Simulation summary

A top Zr atom (originally bonded to 6 O) carrying 2 hfac (the surface has 2 H on its O atoms) on ZrO2(-111) (monoclinic phase, bare surface) (surface unit cell of 1.33 nm²) was studied in r²SCAN+rVV10 (remark: a state may be metastable), where its Bader charge of the Zr atom equals 2.71 e, its total Bader charge of the ligands equals -1.62 e, its outward displacement of the Zr atom equals 0.01 Å, its length of the Zr atom's shortest bond to the surface equals 2.06 Å and its number of the Zr atom's remaining bonds to the surface equals 5.